r²SCAN+rVV10//rev-vdW-DF2 run on the reaction MoO(NH)(OH)Cl2* → MoO(OH)Cl2* + NH* on Mo/N-terminated β-Mo2N(001) (remark: this method puts whole depositions too far uphill) finished: reaction energy at infinite separation of the adsorbed species = -0.67 eV
optB88-vdW//rev-vdW-DF2 run on the reaction RhF6* + Al* → RhF5* + AlF* on Al/Rh-terminated RhAl(110) (remark: this method puts whole depositions too far uphill) finished: reaction energy at infinite separation of the adsorbed species = -4.83 eV